Simulation summary

- reaction HI* + O* → OH* + I* on Sc/Si-terminated ScSi(010) (axes c < a < b): r2SCAN+rVV10//rev-vdW-DF2 (remark: the same calculation in rev-vdW-DF2 missed its lab check; the top lies below the separated reactants or products) energy barrier measured from the isolated adsorbed reactants -0.04 eV
- amorphous InGaZnO_x (In/Ga/Zn molar ratio 5/1/3), O atom (bonded to 2 In and 1 Ga; 3.52 Å from the defect) at two interstitial H from a split H2 (charge 0; as one H on metal and a hydroxyl; the metals nearest to either H are Zn at 1.7 Å, Zn at 2.0 Å, In at 2.5 Å, In at 2.6 Å and In at 2.6 Å): r2SCAN (remark: not checked against measurements; a learned potential made the glass; with the core hole its sign may differ) initial-state O 1s core-level shift (CLS) from the mean O binding energy in the defect-free film -0.13 eV, initial-state contribution to the O 1s binding energy shift, referenced to the same atom with no defect present -0.05 eV
- cubic InP (indium(III) phosphide) (F-43m), In vacancy at the In core of the 60° perfect dislocation, Burgers vector 1/2⟨110⟩, line along ⟨110⟩, glide plane (111), core structure: glide set, with a 5/7 ring and a single period, one defect per 16.7 Å of line: dielectric-dependent r2SCAN hybrid on r2SCAN geometries (remark: the same calculation in r2SCAN missed its lab check in Si; includes the potential of a charged line, which depends on the cell; a neighbour fills the vacancy at the core or in the bulk) defect–dislocation binding energy at midgap EF, q = -1 at the core and q = +1 in the bulk, positive for attraction 2.18 eV
- beta-trisilicon tetranitride (P63/m), defect pair of silicon-site germanium and silicon-site carbon (GeSi–CSi), charge +1, spin 1/2, about C1 symmetry, nucleus: N with 3 Si at 1.74 to 1.75 Å, 2.79 Å from the atom with the most spin: r2SCAN on HSE06 geometries e²Qq/h (¹⁴N) -1.82 MHz, N↑ − N↓ in the atom's Voronoi cell 0.070 electrons
- Ge(100)-(2×1), with one SH and one H on each dimer, and every SH on the same side of the row, band of the Ge-S stretch of SH bonded to Ge (2 modes per cell) at the reacting site after the step S-H* + Hf(NMe2)4 → S-Hf(NMe2)3* + HNMe2, 1.3 nm² cell: rev-vdW-DF2 (remark: the product may have lower forms) ⟨d⟩ of the stretching bonds 2.271 angstrom
- one O atom on free-standing graphene with a six-atom hole (one ring) whose 6 rim atoms are replaced by O: r2SCAN+rVV10 (remark: r2SCAN+rVV10 missed the one such barrier measured; the top is that of leaving the landing site, not of the opening itself; assumes that the spin changes freely; changing places with one of the sheet's atoms may be far easier) activation energy for crossing the sheet from the site where it lands 3.21 eV
- 4H-SiC (P63mc), B on C's site next to interstitial F, 4H polytype, charge -1, spin 1/2, on the quasi-cubic site of C, about Cs symmetry, nucleus: B with 4 Si at 1.91 to 2.03 Å and 1 F at 2.14 Å, part of the defect and with the most spin: HSE06 (remark: this charge is never the stable one; in a test radical the isotropic part was over 25% off the all-electron value) isotropic component of the boron-11 hyperfine interaction 28.2 MHz, dipolar hyperfine coupling T of ¹¹B (A∥ = a_iso + 2T) 30.1 MHz
- amorphous In-Ga-Zn oxide (In:Ga:Zn = 1:1:4), In atom (bonded to 6 O at 2.14 to 2.52 Å), defect-free, quenched sample 6: r2SCAN with semicore states (remark: such values missed their lab check, which had only other elements; a learned potential made the glass) ¹¹⁵In NMR quadrupolar coupling parameter C_Q 219 MHz
- bare ZrN(100), ordered monolayer of the amine C12H27N (R-NH2 → RNH2*, R = dodecyl): optB88-vdW on rev-vdW-DF2 geometries (remark: not checked against measurements; a small difference, which magnifies errors) ΔE_rxn per additional molecule for a coverage change from 3.18 to 3.82 nm⁻² (exothermic if negative) -2.2 eV, ΔE_rxn per additional molecule for a coverage change from 3.82 to 4.77 nm⁻² (exothermic if negative) -1.9 eV
- aqueous oxidation of the Si-Si bond of SiH(OH)-SiH2 in the ring SiH(OH)(SiH2)5 (a cluster model of amorphous silicon) by HO2⁻, 3 extra explicit H2O, [etchant] = 1 M, multistep oxidation pathway: ωB97M-V/C-PCM//B3LYP-D4 (remark: this method missed its lab check; the change with temperature is unreliable) common logarithm of the transition-state theory (TST) rate per bond per second in 1 molar etchant at 80 °C 8.0
- reaction Ir(C2H4)2(acac)* → Ir(C2H4)(acac)* + C2H4* on Ir(211) precovered with 2.2 Si per nm², 1.82 nm² cell, acac: acetylacetonate: harmonic transition-state theory on r2SCAN+rVV10//rev-vdW-DF2 (remark: the same calculation in rev-vdW-DF2 missed its lab check on clean surfaces' barriers; only an estimate, as no saddle converged; may be too fast, as any rise to the separated fragments isn't counted) reactive sticking coefficient at 300 °C (log10) 0.0
- SiHI2 on EtCp-covered Co/Si-terminated CoSi(100) (1.9 EtCp per nm²), in-plane cell area 1.56 nm²: RPBE//rev-vdW-DF2 (remark: the same calculation in rev-vdW-DF2 missed its lab check on clean surfaces; the clean surface's cell may differ in width) adsorption energy penalty vs. the clean surface (positive = weaker binding) 0.47 eV